DFT results

Q: What does DFT-PBE give for Pb2TiTaO6 in P4/mmm?
A: The atomic volume is 13.2 A^3/atom.

Task: estimate the DFT-r2SCAN result for bcc gold (remark: doubtful).
Answer: electronic density of states near the Fermi level (within about 0.2 eV) 0.269 states/eV per atom